DFT results

- wurtzite AlN, under biaxial strain of +2.4% in the (11-20) plane: MEAM (force field) lowest zone-centre optic mode frequency (negative when imaginary) 177.7 cm-1
- TiSiC2 (space group P3m1): RPBE orientationally averaged effective hole mass (harmonic average) 0.423 mₑ
- Hf2SnGeO8 (space group Cmmm): MACE-MPA-0 (machine-learned potential) E_f -2.71 eV atom⁻¹
- cubic HfO2: GW (G0W0@PBE) calculated electronic band gap 5.17 eV [lab value: HfO2 (phase not stated): band gap 5.65 eV (300 K)]